MoTa4 (101) (I4/mmm, No. 139), t_film = 9.5 Å by HSEsol => work function 3.72 eV
Lu4Te3S4 (C2/m, No. 12) by B1WC => onset of strong absorption (10 per μm) 2.333 eV, reflectance at 589 nm 28.23 %, refractive index at 589 nm 3.268, extinction coefficient at 589 nm 0.013, refractive index at 193 nm 2.218, extinction coefficient at 193 nm 1.899
GeS2 (P42/nmc), Pt substituting for Ge, 1 in 8 by r2SCAN+D3(BJ) => lattice constant a 3.460 Å, lattice constant c 10.87 Å, mean distance from the doped site to its 4 nearest neighbours 2.273 Å, change in volume per atom -1.797 %
NiPd5 (10-10) (R32, No. 155), t_film = 8.1 Å by GAM => work function 4.55 eV
Ag3PS4 (Pmn21, No. 31), substitutional Si impurity at the S site (Si_S) (site 2 of 3), substitution level 1/16 by r2SCAN meta-GGA => mean distance from the doped site to its nearest neighbour 2.274 Å, change in volume per atom -0.616 %
CuRh3 (11-20) (R-3m, No. 166), t_film = 4.0 Å by HSE06 hybrid DFT => theoretical band gap 0.00 eV
orthorhombic AlAgO2 (100), t_film = 13.4 Å by HSE06 hybrid DFT => theoretical band gap 1.91 eV; vs expt.: bulk AlAgO2 (orthorhombic β, Pna21): band gap 2.95 eV
CdZn2Te3 (C2221), neutral Cd-on-Zn antisite (site 1 of 2), 24-atom cell by r2SCAN meta-GGA => mean outward shift of the defect site's first shell of neighbours 0.139 Å, largest shift of a host atom 0.156 Å
CuAuY2Si2 (P-6m2, No. 187) by PET-MAD-S 1.6 (machine-learned potential) => elastic constant C44 55.20 GPa, Poisson's ratio (Hill average) 0.269, longitudinal speed of sound in a polycrystal 4.845 km/s, transverse speed of sound in a polycrystal 2.723 km/s, elastic Debye temperature 333.8 K
Al3InN4 (11-20) (R3m, No. 160), t_film = 4.8 Å by HSE06 hybrid DFT => surface energy 1.98 J/m2
Zr3O, (11-20)-cut slab, roughly 11 Å in thickness, outermost Zr sites occupied by Ti by r2SCAN meta-GGA => net moment 0.37 μB/atom
RhCr8 (I4/mmm, No. 139) by HISS => theoretical band gap 0.00 eV
Ag3Ca4Ge (R-3m, No. 166), substitutional Si impurity at the Ge site (Si_Ge), substitution level 1/4 by PET-OMat-S (machine-learned potential) => substitution energy 0.52 eV
TaAlBa2O6 (R-3m, No. 166), substitutional Ti impurity at the Al site (Ti_Al) (site 1 of 2), substitution level 1/4 by r2SCAN meta-GGA => lattice constant a 5.789 Å, lattice constant c 28.29 Å, mean distance from the doped site to its 6 nearest neighbours 2.022 Å, change in volume per atom 1.718 %
B7N4P3 (Cm), sheet, 1 layer by r2SCAN+D3(BJ) => energy of formation -0.37 eV/atom
CaY2Au3 (P4/mmm) by r2SCAN meta-GGA => energy of formation -0.90 eV/atom
PdSe2 (Pbca, No. 61), substitutional Lu impurity at the Pd site (Lu_Pd), substitution level 1/8 by r2SCAN meta-GGA (remark: doubtful: it includes the strain energy of another functional's geometry) => substitution energy -2.84 eV
Al3In2P3As2 (Cm, No. 8) by SevenNet-l3i5 (machine-learned potential) => shear modulus (Hill average) 33.47 GPa, Young's modulus (Hill average) 85.47 GPa, Poisson's ratio (Hill average) 0.277, Vickers hardness (empirical estimate) 5.054 GPa
CrMo2WN4 (P-6m2, No. 187) by r2SCAN meta-GGA => volume 9.6 Å³/atom
Sc4GeS3, (100)-cut slab, around 8 Å in thickness by HSE06 hybrid DFT => theoretical band gap 0.00 eV
Zn2HgMgS4 (Cm, No. 8) by GGA-PBEsol => hole mass (harmonic mean over directions) 0.518 m_e, shear modulus (Hill average) 23.12 GPa, Young's modulus (Hill average) 62.14 GPa, highest zone-centre vibration of the computed cell 365.5 cm⁻¹, Poisson's ratio (Hill average) 0.344, longitudinal speed of sound in a polycrystal 4.551 km/s
CuNi2Zr (100) (I4/mmm, No. 139), t_film = 3.8 Å by EAM (force field) => surface energy 2.21 J/m2
RuCs2Cl2Br4 (I4/mmm, No. 139), neutral interstitial H (H_i), 36-atom host supercell, chemical potentials taken from the elemental phases by PET-OMat-S (machine-learned potential) => defect formation energy 0.29 eV
InCuPd2 (100) (I4/mmm, No. 139), t_film = 4.1 Å by r2SCAN+SOC => surface energy 1.43 J/m2
ZrAg2In (Fm-3m), (110) surface, 9.5 Å film by HISS (remark: doubtful: it includes the strain energy of another functional's geometry) => surface energy 1.31 J/m2
MgLa2Y (I-4m2), (100) surface, 9.9 Å film by r2SCAN meta-GGA => density of states within about 0.2 eV of the Fermi level 1.469 states/eV per atom
MnKSbI6 (11-20) (P312, No. 149), t_film = 3.8 Å by GGA-PBEsol (remark: doubtful: the result may have an error that comes from the set-up or the analysis) => largest spin moment on one atom 4.293 μB
Ni2MgSi2, (100)-cut slab, thickness: approx. 11 Å, indexing: ordered cell, substitution: In for outermost Mg by mBEEF => work function 4.90 eV
Al4Fe5Cr (110) (P4/mmm, No. 123), t_film = 8.0 Å by r2SCAN meta-GGA (remark: doubtful) => net moment 1.20 μB/atom
AlCuNb (110) (I4mm, No. 107), t_film = 16.2 Å by PET-OMat-S (machine-learned potential) => surface energy 1.84 J/m2
PtLi2F6 (100) (P42/mnm, No. 136), t_film = 9.3 Å by HSE06 hybrid DFT => theoretical smallest direct gap 1.069 eV
double perovskite NbAlCa2O6, neutral Nb monovacancy (V_Nb), 40-atom host supercell, chemical potentials taken from the elemental phases by r2SCAN+rVV10 (remark: doubtful: it includes the strain energy of another functional's geometry) => defect formation energy 17.61 eV